First-principles data

Task: estimate the r2SCAN result for Ga2 K1 Pt4 [I4/mcm].
Answer: magnetic moment 0.00 μB per atom

Task: estimate the r²SCAN+rVV10 result for As4 Na4 Sn1 Sr2 [P63cm].
Answer: magnetic moment 0.00 μB per atom

Q: What does r²SCAN+rVV10 give for Ag1 Au3 I4 [C2/m]?
A: The magnetic moment is 0.00 μB per atom.

Task: estimate the HSE06 result for Ag2 F4 Mg1 [Cmmm].
Answer: magnetic moment 0.00 μB per atom

Q: What does r²SCAN+rVV10 give for Eu1 I3 Tl1 [Cmcm] (remark: the magnetic order is undecided)?
A: The magnetic moment is 1.40 μB per atom.

Q: What does r²SCAN+rVV10 give for Bi3 Br3 Ca1 O4 [I4mm]?
A: The magnetic moment is 0.00 μB per atom.

Q: What does r²SCAN+U give for Mo2 Ni3 O11 Te1 [C2/m]?
A: The magnetic moment is 0.00 μB per atom.

Q: What does r²SCAN+rVV10 give for Cl5 I1 Pd1 Rb2 [I4mm]?
A: The magnetic moment is 0.00 μB per atom.

Task: estimate the r²SCAN+U+rVV10 result for Br1 Co1 K3 O3 [P63/m] (remark: the magnetic order is undecided).
Answer: magnetic moment 0.12 μB per atom

Task: estimate the r²SCAN+rVV10 result for Cl1 Cs1 Rb1 [P4/nmm].
Answer: magnetic moment 0.00 μB per atom

Q: What does r²SCAN0 give for LiBePO4 [Pc]?
A: The magnetic moment is 0.00 μB per atom.

Q: What does r²SCAN+U+rVV10 give for Cl4 Mn1 Sn1 [Fdd2]?
A: The magnetic moment is 0.00 μB per atom.

Task: estimate the r²SCAN+U result for Cr2 Fe2 K1 O7 [P312].
Answer: magnetic moment 0.00 μB per atom

Q: What does HSE06 give for CsAgF3 perovskite [I4/mcm]?
A: The magnetic moment is 0.00 μB per atom.

Q: What does r²SCAN+rVV10 give for Na4 P2 S6 [C2/m]?
A: The magnetic moment is 0.00 μB per atom.

Q: What does r2SCAN give for Co1 Fe3 Ta2 [P63/mmc]?
A: The magnetic moment is 1.37 μB per atom.